gas-phase dissociative ionization e⁻ + MnCp(CO)2(CNMe) → MnCp(CO)2 + CNMe⁺ + 2 e⁻, CNMe: methyl isocyanide | r²SCAN-D4//ωB97X-D3(BJ) (remark: the double hybrid and the other functionals disagree; a ground state's spin is unsure) | thermodynamic threshold energy at 0 K: 13.41 eV
gas-phase dissociative electron attachment e⁻ + Ru(CO)4(py) → Ru(CO)3(py)⁻ + CO, py: pyridine | ωB97M-V//ωB97X-D3(BJ) (remark: not checked against measurements) | thermodynamic threshold energy at 0 K: 0.25 eV
gas-phase dissociative electron attachment e⁻ + Sn(allyl)Me3 → Sn(allyl)Me2⁻ + CH3 | CCSD(T)//ωB97X-D3(BJ) (remark: not checked against measurements) | thermodynamic threshold energy at 0 K: 1.14 eV
gas-phase dissociative electron attachment e⁻ + Hf(NMe2)3(OAc) → Hf(NMe2)2(OAc)⁻ + NMe2 | B2GP-PLYP-D3(BJ)//ωB97X-D3(BJ) (remark: not checked against measurements) | thermodynamic threshold energy at 0 K: 3.89 eV
gas-phase ion-pair formation e⁻ + P(OH)(OiPr)2 → P(OH)(OiPr)⁺ + OiPr⁻ + e⁻ | r²SCAN-D4//ωB97X-D3(BJ) (remark: not checked against measurements) | thermodynamic threshold energy at 0 K: 8.65 eV
the gas-phase dissociative ionization e⁻ + AsMe2(NiPr2) → AsMe(NiPr2) + CH3⁺ + 2 e⁻ | ωB97M-V//ωB97X-D3(BJ) (remark: not checked against measurements) | thermodynamic threshold energy at 0 K: 12.37 eV
gas-phase dissociative electron attachment e⁻ + CoCp(CO)(SMe2) → CoCp(CO)⁻ + Me2S | PBE0-D3(BJ)//ωB97X-D3(BJ) (remark: not checked against measurements; the double hybrid and the other functionals disagree; a ground state's spin is unsure) | thermodynamic threshold energy at 0 K: -0.16 eV
the gas-phase dissociative ionization e⁻ + MnCp(CO)2(PH3) → Mn(CO)2(PH3)⁺ + Cp + 2 e⁻ | PBE0-D3(BJ)//ωB97X-D3(BJ) (remark: not checked against measurements; the double hybrid and the other functionals disagree) | thermodynamic threshold energy at 0 K: 10.10 eV
gas-phase ion-pair formation e⁻ + Mo(vtms)(CO)5 → Mo(CO)5⁻ + SiMe3(vinyl)⁺ + e⁻, vtms: vinyltrimethylsilane | B2GP-PLYP-D3(BJ)//ωB97X-D3(BJ) (remark: not checked against measurements) | thermodynamic threshold energy at 0 K: 8.58 eV
the gas-phase ion-pair formation e⁻ + WO2H(OiPr) → WO2H⁻ + OiPr⁺ (rearranged) + e⁻ | CCSD(T)//ωB97X-D3(BJ) (remark: not checked against measurements; some of this molecule's thresholds have a large triples correction; a ground state's spin is unsure) | thermodynamic threshold energy at 0 K: 8.78 eV
electron-induced heterolytic cleavage CoF(CO)3 → Co(CO)3⁺ + F⁻ in the gas phase | CCSD(T)//ωB97X-D3(BJ) (remark: not checked against measurements; some of this molecule's thresholds have a large triples correction; a ground state's spin is unsure) | thermodynamic threshold energy at 0 K: 8.23 eV
the gas-phase ion-pair formation e⁻ + SiCl(NMe2) → SiCl⁻ + NMe2⁺ (rearranged) + e⁻ | r²SCAN-D4//ωB97X-D3(BJ) (remark: not checked against measurements) | thermodynamic threshold energy at 0 K: 8.43 eV
dissociative electron ionisation of an isolated TiCl3(NSi2H6) molecule giving neutral TiCl2(NSi2H6), Cl⁺ and 2 outgoing electrons | CCSD(T)//ωB97X-D3(BJ) (remark: not checked against measurements; some of this molecule's thresholds have a large triples correction) | thermodynamic threshold energy at 0 K: 17.10 eV
gas-phase dissociative ionization e⁻ + Pt(MeCp)HMe2 → PtHMe2 + MeCp⁺ + 2 e⁻ | PBE0-D3(BJ)//ωB97X-D3(BJ) (remark: not checked against measurements; a ground state's spin is unsure) | thermodynamic threshold energy at 0 K: 11.18 eV
the gas-phase dissociative electron attachment e⁻ + MgCp(tBu) → Mg(tBu) + Cp⁻ | PBE0-D3(BJ)//ωB97X-D3(BJ) (remark: not checked against measurements) | thermodynamic threshold energy at 0 K: 1.67 eV
gas-phase ion-pair formation e⁻ + Hf(OMe)4(PMe3) → Hf(OMe)3(PMe3)⁺ + OCH3⁻ + e⁻ | B2GP-PLYP-D3(BJ)//ωB97X-D3(BJ) (remark: not checked against measurements) | thermodynamic threshold energy at 0 K: 7.40 eV
the gas-phase dissociative electron attachment e⁻ + Te(NEt2)(OH) → Te(NEt2)⁻ + OH | r²SCAN-D4//ωB97X-D3(BJ) (remark: not checked against measurements) | thermodynamic threshold energy at 0 K: 1.02 eV
gas-phase dissociative electron attachment e⁻ + MgPhCl → MgPh⁻ + Cl | CCSD(T)//ωB97X-D3(BJ) (remark: not checked against measurements) | thermodynamic threshold energy at 0 K: 3.65 eV
the gas-phase dissociative electron attachment e⁻ + GaBr3(NCMe) → GaBr2(NCMe)⁻ (as loosely held pieces) + Br, NCMe: acetonitrile | CCSD(T)//ωB97X-D3(BJ) (remark: not checked against measurements) | thermodynamic threshold energy at 0 K: 0.68 eV
gas-phase dissociative electron attachment e⁻ + NbCl5(NCMe) → NbCl5⁻ + MeCN, NCMe: acetonitrile | PBE0-D3(BJ)//ωB97X-D3(BJ) (remark: not checked against measurements) | thermodynamic threshold energy at 0 K: -2.41 eV
gas-phase dissociative electron attachment e⁻ + TiCl3(dmae) → TiCl3⁻ + dmae, dmae: 2-dimethylaminoethoxo | B2GP-PLYP-D3(BJ)//ωB97X-D3(BJ) (remark: not checked against measurements) | thermodynamic threshold energy at 0 K: 2.80 eV
gas-phase dissociative ionization e⁻ + Mn(EtCp)(OH) → Mn(OH) + EtCp⁺ + 2 e⁻ | ωB97M-V//ωB97X-D3(BJ) (remark: not checked against measurements; a ground state's spin is unsure) | thermodynamic threshold energy at 0 K: 11.20 eV
gas-phase ion-pair formation e⁻ + Si(NMe2)(OMe) → Si(OMe)⁻ + NMe2⁺ (rearranged) + e⁻ | ωB97M-V//ωB97X-D3(BJ) (remark: not checked against measurements) | thermodynamic threshold energy at 0 K: 9.39 eV
gas-phase dissociative electron attachment e⁻ + Se(NHMe)(NEtMe) → Se(NEtMe) + NHMe⁻ | PBE0-D3(BJ)//ωB97X-D3(BJ) (remark: not checked against measurements) | thermodynamic threshold energy at 0 K: 1.65 eV
gas-phase dissociative ionization e⁻ + Ni(NMe2) → Ni + NMe2⁺ (rearranged) + 2 e⁻ | CCSD(T)//ωB97X-D3(BJ) (remark: not checked against measurements; spin-contaminated) | thermodynamic threshold energy at 0 K: 8.17 eV
gas-phase dissociative electron attachment e⁻ + CoCp(CO)(py) → CoCp(py)⁻ + CO, py: pyridine | PBE0-D3(BJ)//ωB97X-D3(BJ) (remark: not checked against measurements; a ground state's spin is unsure) | thermodynamic threshold energy at 0 K: 0.59 eV
the gas-phase dissociative ionization e⁻ + ScCl3(OMe2) → ScCl3⁺ + Me2O + 2 e⁻ | CCSD(T)//ωB97X-D3(BJ) (remark: not checked against measurements) | thermodynamic threshold energy at 0 K: 12.72 eV
the gas-phase dissociative ionization e⁻ + Sb(NCO)3 → Sb(NCO)2 + NCO⁺ + 2 e⁻ | CCSD(T)//ωB97X-D3(BJ) (remark: not checked against measurements) | thermodynamic threshold energy at 0 K: 15.14 eV
gas-phase dissociative electron attachment e⁻ + Co(CO)2(NO)(thf) → Co(CO)2(thf) + NO⁻, thf: tetrahydrofuran | B2GP-PLYP-D3(BJ)//ωB97X-D3(BJ) (remark: not checked against measurements; spin-contaminated) | thermodynamic threshold energy at 0 K: 1.99 eV
gas-phase dissociative ionization of W(CO)5(py) forming the W(CO)5⁺ ion and neutral pyridine plus 2 e⁻, py: pyridine | r²SCAN-D4//ωB97X-D3(BJ) (remark: not checked against measurements) | thermodynamic threshold energy at 0 K: 10.22 eV
gas-phase dissociative electron attachment e⁻ + Ti(MeCp)H3 → TiH3⁻ + MeCp | CCSD(T)//ωB97X-D3(BJ) (remark: not checked against measurements; some of this molecule's thresholds have a large triples correction) | thermodynamic threshold energy at 0 K: 3.18 eV
gas-phase dissociative ionization e⁻ + V(OH)(OEt)3 → V(OH)(OEt)2⁺ + OEt + 2 e⁻ | ωB97M-V//ωB97X-D3(BJ) (remark: not checked against measurements; a structure keeps a stray imaginary mode) | thermodynamic threshold energy at 0 K: 10.21 eV